First-principles data

At the PBEsol level, In2O3: In2O3 with 1 F and 2 H added, structure eabee0 shows an energy from the start of -0.38 eV. According to PBEsol, TiN: the TiN(001) surface with 1 C, 1 O and 2 H added, and 1 Ti removed, structure 714c7c has an energy from the start of -1.46 eV.